Simulation summary

BaSr₃In₄As₂P₂ in Cm, superlattice with a 2 + 2 repeat | hybrid DFT (HSE06) | volume per atom: 31 Å3/atom
Ta₂Zn₃Pt₃ intermetallic in Pmm2, superlattice with a 1 + 1 repeat | DFT (PBEsol) | volume per atom: 15 Å3/atom